DFT results

We ran BEEF-vdW on TiPt2Al (Fm-3m) and found that its heat of formation is -0.90 eV/atom.